Simulation summary

formula	symmetry	method	result
orthorhombic AmBS₃	Pna2₁	DFT (r2SCAN)	magnetization 0.69 T; DOS spin polarization at E_F 100 %
orthorhombic NiFe₃P₂	Pmc2₁	DFT (r2SCAN)	magnetization 0.73 T; DOS spin polarization at E_F -60 %
orthorhombic MgSc₈	Fmmm	DFT (r2SCAN)	magnetization 0.025 T; DOS spin polarization at E_F -12 %
rhombohedral PuGaIn₂Br₆	R3	r²SCAN+rVV10	magnetization 0.17 T
orthorhombic Sr₆AsS₄	Cmcm	r²SCAN+rVV10	magnetization 0.036 T; DOS spin polarization at E_F 21 %
tetragonal Al₄Mg₄La₅	I4/m	DFT (r2SCAN)	magnetization 0.075 T; DOS spin polarization at E_F 24 %
RhGeO4	I41md	DFT (r2SCAN)	magnetization 0.20 T; DOS spin polarization at E_F -75 %
triclinic C₂₀H₂₂CuO₄	P1̄	r²SCAN+rVV10	magnetization 0.028 T